Simulation summary

Calculations on InP (F-43m) with Ca on 6.25% of the In sites (1.2×10²¹ cm⁻³) (periodic array of neutral dopants, at the undoped r2SCAN+rVV10 lattice) with r2SCAN meta-GGA (remark: the same calculation in HSE06 missed its lab check) yield a change from spin-orbit coupling in the optical effective mass (undoped host with as many holes in rigid bands) of 4 %.